## Ca3SeS2 (space group P-3m1)
r2SCAN results
electronic permittivity: 4.77
ionic permittivity: 6.19
refractive index: 2.18
birefringence: 0.004
reflectance below the gap: 0.138
electronic polarisability: 19.2 Å³ per formula unit

## 1:2 ordered perovskite barium zinc tantalate
HSE06 results
electronic permittivity: 4.23
refractive index: 2.06
birefringence: 0.016
reflectance below the gap: 0.120
electronic polarisability: 25.5 Å³ per formula unit

## MnPt3O8 (space group R-3m, no. 166)
HSE06 results
electronic permittivity: 6.65
refractive index: 2.58
birefringence: 1.144
reflectance below the gap: 0.195
electronic polarisability: 21.5 Å³ per formula unit

## MnCr2GeSe6 (space group R3, no. 146)
r²SCAN+U and HSE06 results
electronic permittivity: 13.9
ionic permittivity: 7.18
refractive index: 3.73
birefringence: 0.037
reflectance below the gap: 0.333
electronic polarisability: 41.3 Å³ per formula unit

## Ca3Mg2Fe(CO3)6 (space group P-1, no. 2)
r²SCAN+U and HSE06 results
electronic permittivity: 2.67
ionic permittivity: 4.99
refractive index: 1.64
birefringence: 0.178
reflectance below the gap: 0.058
electronic polarisability: 27.6 Å³ per formula unit

## Cu2GaAlS4 (space group I-4, no. 82)
r2SCAN results
electronic permittivity: 6.65
ionic permittivity: 2.11
refractive index: 2.58
birefringence: 0.013
reflectance below the gap: 0.195
electronic polarisability: 23.0 Å³ per formula unit

## post-perovskite Fe2O3 (space group Cmcm)
r²SCAN+U and HSE06 results
electronic permittivity: 7.10
ionic permittivity: 33.5
refractive index: 2.67
birefringence: 0.277
reflectance below the gap: 0.206
electronic polarisability: 7.65 Å³ per formula unit
observed: Fe2O3 (hematite, R-3c): size of the birefringence 0.28 (at 589 nm, approximate); Fe2O3 (trigonal, R-3c): refractive index 3.042 (293 K); Fe2O3 (α, R-3c): electronic permittivity 7 (in the basal plane, 298 K, infrared-active phonon modes)

## Tl2Mn(H2P2O7)2·2H2O (space group P-1, no. 2)
r²SCAN+U and HSE06 results
electronic permittivity: 2.55
ionic permittivity: 5.63
refractive index: 1.60
birefringence: 0.039
reflectance below the gap: 0.053
electronic polarisability: 30.9 Å³ per formula unit

## C2H14F2Fe2N2O10S2 (space group P-1)
HSE06 results
electronic permittivity: 2.44
refractive index: 1.56
birefringence: 0.028
reflectance below the gap: 0.048
electronic polarisability: 23.1 Å³ per formula unit

## titanium oxybromide (TiOBr) (space group Pmmn, no. 59)
HSE06 results
electronic permittivity: 4.10
refractive index: 2.02
birefringence: 0.162
reflectance below the gap: 0.115
electronic polarisability: 6.86 Å³ per formula unit

## BaYCuFeO5 (space group P4mm, no. 99)
PBEsol+U results
electronic permittivity: 6.57
ionic permittivity: 14.4
refractive index: 2.56
birefringence: 0.396
reflectance below the gap: 0.192
electronic polarisability: 17.7 Å³ per formula unit

## Ba3InS4Cl (space group I4/mcm, no. 140)
r²SCAN and r²SCAN+rVV10 results
electronic permittivity: 4.71
ionic permittivity: 12.2
refractive index: 2.17
birefringence: 0.067
reflectance below the gap: 0.136
electronic polarisability: 33.1 Å³ per formula unit

## vanadium(III) chloride (VCl3) (space group P-1, no. 2)
r²SCAN+U+rVV10 and HSE06 results
electronic permittivity: 3.62
ionic permittivity: 2.02
refractive index: 1.90
birefringence: 0.224
reflectance below the gap: 0.097
electronic polarisability: 10.3 Å³ per formula unit

## AgMg2InS4 (space group Cm, no. 8)
HSE06 results
electronic permittivity: 4.72
refractive index: 2.17
birefringence: 0.006
reflectance below the gap: 0.137
electronic polarisability: 24.9 Å³ per formula unit

## La3As5O12 (space group I-43m, no. 217)
r2SCAN results
remark: has imaginary modes
electronic permittivity: 4.15
refractive index: 2.04
birefringence: 0.000
reflectance below the gap: 0.117
electronic polarisability: 40.0 Å³ per formula unit
highest polar longitudinal frequency: 762 cm-1

## NaMnAs (space group P4/nmm)
HSE06 results
electronic permittivity: 7.68
refractive index: 2.77
birefringence: 0.404
reflectance below the gap: 0.221
electronic polarisability: 10.1 Å³ per formula unit

## double perovskite Cs2KBiF6
HSE06 results
electronic permittivity: 2.24
refractive index: 1.50
birefringence: 0.000
reflectance below the gap: 0.039
electronic polarisability: 15.4 Å³ per formula unit

## BaCdAsF (space group P4/nmm)
r2SCAN results
electronic permittivity: 7.06
ionic permittivity: 10.3
refractive index: 2.66
birefringence: 0.640
reflectance below the gap: 0.205
electronic polarisability: 15.0 Å³ per formula unit

## praseodymium oxytelluride (Pr2O2Te) (space group I4/mmm, no. 139)
r2SCAN results
electronic permittivity: 6.23
ionic permittivity: 13.6
refractive index: 2.50
birefringence: 0.233
reflectance below the gap: 0.183
electronic polarisability: 16.6 Å³ per formula unit

## Sr2HfVO6 (space group C2/m, no. 12)
HSE06 results
electronic permittivity: 4.63
refractive index: 2.15
birefringence: 0.067
reflectance below the gap: 0.133
electronic polarisability: 16.4 Å³ per formula unit

## SrPS4 (space group P-1, no. 2)
HSE06 results
electronic permittivity: 4.37
refractive index: 2.09
birefringence: 0.179
reflectance below the gap: 0.124
electronic polarisability: 18.8 Å³ per formula unit

## Ba2AsF7 (space group C2/c, no. 15)
r2SCAN results
electronic permittivity: 2.46
ionic permittivity: 10.6
refractive index: 1.57
birefringence: 0.053
reflectance below the gap: 0.049
electronic polarisability: 13.1 Å³ per formula unit

## Ba2MgP2 (space group Ibam, no. 72)
r²SCAN and r²SCAN+rVV10 results
electronic permittivity: 7.61
ionic permittivity: 12.3
refractive index: 2.76
birefringence: 0.205
reflectance below the gap: 0.219
electronic polarisability: 24.4 Å³ per formula unit

## CsIn5S8 (space group C2/m)
r2SCAN results
electronic permittivity: 6.30
ionic permittivity: 16.5
refractive index: 2.51
birefringence: 0.089
reflectance below the gap: 0.185
electronic polarisability: 52.1 Å³ per formula unit

## Ag2AuAsS4 (space group I-4, no. 82)
HSE06 results
electronic permittivity: 8.05
refractive index: 2.84
birefringence: 0.100
reflectance below the gap: 0.229
electronic polarisability: 30.2 Å³ per formula unit

## MgZnS2 (space group Pmc21, no. 26)
r2SCAN results
electronic permittivity: 4.50
ionic permittivity: 2.90
refractive index: 2.12
birefringence: 0.030
reflectance below the gap: 0.129
electronic polarisability: 10.9 Å³ per formula unit

## Y3In3HfSe8 (space group R-3m)
r²SCAN and r²SCAN+rVV10 results
electronic permittivity: 8.37
ionic permittivity: 17.2
refractive index: 2.89
birefringence: 0.255
reflectance below the gap: 0.236
electronic polarisability: 73.2 Å³ per formula unit

## Bi2CoAlO6 (space group R3, no. 146)
r²SCAN+U results
electronic permittivity: 6.53
ionic permittivity: 41.6
refractive index: 2.55
birefringence: 0.075
reflectance below the gap: 0.191
electronic polarisability: 17.1 Å³ per formula unit

## Sn3GeSe4 (space group Pm, no. 6)
r²SCAN and r²SCAN+rVV10 results
electronic permittivity: 14.7
ionic permittivity: 13.9
refractive index: 3.83
birefringence: 0.268
reflectance below the gap: 0.344
electronic polarisability: 41.2 Å³ per formula unit

## MgMo2O5 (space group Cmcm, no. 63)
HSE06 results
electronic permittivity: 4.76
refractive index: 2.18
birefringence: 0.270
reflectance below the gap: 0.138
electronic polarisability: 13.4 Å³ per formula unit

## tetragonal potassium azide
HSE06 results
electronic permittivity: 2.47
refractive index: 1.57
birefringence: 0.227
reflectance below the gap: 0.049
electronic polarisability: 5.11 Å³ per formula unit
observed: electronic permittivity 2.3, size of the birefringence 0.14 (at 589 nm, approximate value)

## BiIn2SbO8 (space group Cmmm, no. 65)
HSE06 results
electronic permittivity: 4.52
refractive index: 2.13
birefringence: 0.201
reflectance below the gap: 0.130
electronic polarisability: 19.8 Å³ per formula unit